DFT results

1. PtHf2Zr2Se10 (P3m1): HSE06 (remark: doubtful: it includes the strain energy of another functional's geometry) formation energy from the elements -1.3 eV/atom
2. Hg4S2SeTe (I-42m): PBEsol formation energy from the elements -0.2 eV/atom
3. LaScH2ClI3 (P3m1): MACE-MPA-0+D3(BJ) (machine-learned potential) formation energy from the elements -1.5 eV/atom
4. tetraindium triselenide (Pnnm): PBEsol (remark: doubtful: it includes the strain energy of another functional's geometry) formation energy from the elements -0.4 eV/atom
5. FeRu3 (I4/mmm): TM (remark: not the ground state) formation energy from the elements 0.2 eV/atom
6. Mg3Hg2ZnTe6 (Cm): MACE-MPA-0 (machine-learned potential) formation energy from the elements -0.6 eV/atom
7. AlSbSe2Te (P3m1): rev-vdW-DF2 formation energy from the elements -0.5 eV/atom
8. Na2Cs3Cl3IBr (I-4m2): r2SCAN formation energy from the elements -2.0 eV/atom